Within SevenNet-l3i5+D3(BJ) (machine-learned potential), MgLaYO₄ (No. 39) is found to have a formation energy per atom of -3.26 eV per atom.
ZrMnRh₂ (No. 123) was studied in DFT-LDA (remark: doubtful: it includes the strain energy of another functional's geometry), where its formation energy per atom equals -0.49 eV per atom.
Mg₅SeTe₄ (No. 82) was studied in PBEsol+D3, where its formation energy per atom equals -0.88 eV per atom.
IrZrTe₄ (No. 10) was studied in DFT-LDA (remark: doubtful: it includes the strain energy of another functional's geometry), where its formation energy per atom equals -0.47 eV per atom.